Computed values

compound, symmetry, theory, elastic-constant Debye temperature T_D [K]
WS2O, "P4/mmm, tetragonal", DFT (r2SCAN), 431.1
HfTiZr2O2, "Pm, monoclinic", MACE-MPA-0 (machine-learned potential), 412.3
Li2SiS3, "Cmc21, orthorhombic", DFT (PBEsol), 355.1
Ca2C3, "Pnnm, orthorhombic", PET-MAD-S 1.6 (machine-learned potential), 353.7
In2GaP2Sb, Cm, DFT (PBEsol), 275.8
ZnIn2SnN4, Pmm2, DFT (PBEsol), 393.0
MgLa3Al, "Cmcm, orthorhombic", DFT (PBEsol), 206.3
CaMg2Cu2, "P-1, triclinic", DFT (r2SCAN), 311.1